PBEsol run on rhombohedral LaLiS₂ (R3̄m) finished: C13 = 26.58 GPa, C33 = 54.12 GPa, C44 = 18.81 GPa, Poisson's ratio (Hill) = 0.286, longitudinal acoustic velocity (polycrystalline average) = 4.362 km/s, speed of sound (shear waves, polycrystal) = 2.388 km/s
LDA run on orthorhombic ordered Hf₀.₇₅Ti₀.₂₅TaSi (Amm2), -3% [010] uniaxial strain finished: mean density of states in a window of roughly ±0.4 eV centred on E_F = 0.498 states/eV per atom
PET-OMAD-S (machine-learned potential) run on triclinic Ge₃S₃SeSn₃Te₂ (P1), ordering with P1 symmetry, 50% of pairs unlike finished: bulk modulus K = 40 GPa
LDA run on Ag3SO4F (P-43m), -2.4% biaxial strain in the (001) plane finished: average volume per atom = 12.8 Å³/atom
WC run on Re3Pt (Pm-3m) finished: calculated bandgap = 0.00 eV
rev-vdW-DF2 run on tetragonal BiBrO finished: electron effective mass = 0.40 mₑ
WC run on trigonal Ga₈HfMn₃ (P3m1), P = 6 GPa finished: magnetic moment = 0.80 μ_B/atom
r2SCAN run on orthorhombic CaPb₂Te₃ (Immm), -1% [010] uniaxial strain finished: electron effective mass = 0.17 mₑ
SevenNet-0 (machine-learned potential) run on cubic AgAlHfNi (F4̄3m) finished: arithmetic mean of the Voigt and Reuss shear moduli = 11.15 GPa, Young's modulus E in the Hill approximation = 32.53 GPa, C11 = 131.7 GPa, C12 = 128.8 GPa, C44 = 30.59 GPa, Poisson's ratio (Hill) = 0.458
SevenNet-0 (machine-learned potential) run on tetragonal B₂Fe₂Pd (P4/mbm) (remark: doubtful: it relaxed to a cell whose proportions differ from the given one's by over 8%) finished: average volume per atom = 9.9 Å³/atom
r2SCAN+rVV10 run on orthorhombic ordered GeS₀.₅Se₀.₅ (Pmn2₁), +1.6% biaxial strain parallel to (010) finished: lattice parameter a = 3.765 angstrom, cell parameter along the b axis = 10.66 angstrom, lattice parameter c = 4.556 angstrom, mass density = 4.656 g/cm^3, mean distance to the closest neighbouring atom = 2.486 angstrom, shortest S–neighbor distance in the first coordination shell = 2.419 angstrom
r2SCAN run on PdSn3 (Pmmn), +1% biaxial strain in the (001) plane (remark: doubtful: the k-mesh, or the interpolation on it, may be too coarse) finished: mean density of states in a window of roughly ±0.2 eV centred on E_F = 0.440 states/eV per atom
OFR2 run on Sc4GaN5 (I-4m2) finished: hole effective mass (harmonic mean over directions) = 1.441 mₑ
HSE12s run on triclinic C₇H₆N₄Se₃ (P1̄) finished: electron effective mass = 1.60 mₑ
PBEsol run on monoclinic CoSe₈Ti₄ (C2/m) finished: average volume per atom = 18.7 Å³/atom
evGW0@r2SCAN run on triclinic C₁₆H₄₈Ge₄In₂P₂ (P1̄) finished: calculated bandgap = 6.10 eV
PBEsol run on WCo7 (Fm-3m), on the lattice of WCu7 finished: mean density of states in a window of roughly ±0.2 eV centred on E_F = 0.984 states/eV per atom, spin polarisation near the Fermi level = -77.99 %, largest local magnetic moment (spin contribution) = 2.081 Bohr magnetons
PBEsol run on rhombohedral K₂P₂Rb₂Zn (R3̄m) (remark: doubtful) finished: hole effective mass (harmonic mean over directions) = 2.126 mₑ
PBEsol run on orthorhombic LaNO₂Zr (Pmma) finished: average volume per atom = 14.2 Å³/atom
HSE06 run on orthorhombic Br₂LiO₄Sb₃ (Amm2) finished: bulk modulus K = 46 GPa
PBEsol run on monoclinic CoNi₂Se₄ (C2/m), +0.5% biaxial strain parallel to (010) finished: average volume per atom = 15.7 Å³/atom
PBEsol run on tetragonal CdK₂SiTe₄ (I4̄2m), +1% biaxial strain parallel to (110) finished: E_strained − E_unstrained = 0.865 meV/atom, average of the two in-plane principal stresses (tension taken as positive) = 0.427 GPa
PBEsol run on Sc3In3HfSe8 (R-3m) finished: ΔH_f = -1.22 eV per atom
PBEsol run on FeS2I (C2/m), +4.5% biaxial strain in the (001) plane, other dimensions held finished: mean density of states in a window of roughly ±0.4 eV centred on E_F = 0.904 states/eV per atom, largest local magnetic moment (spin contribution) = 0.705 Bohr magnetons, average of the two in-plane principal stresses (tension taken as positive) = 7.099 GPa